First-principles data

CaMn(C3H2O4)2·4H2O (C2/c) was studied in r²SCAN+U+rVV10, where its V/N equals 9.1 Å³ per atom.

MgWN2 (P63/mmc) was studied in r2SCAN, where its V/N equals 9.7 Å³ per atom.